{"compound": "monoclinic Ba2SrWO6", "space_group": "C2/m, No. 12", "system": "(010) biaxial strain, ε = +2.25%", "method": "DFT (LDA)", "theoretical direct band gap [eV]": 2.910}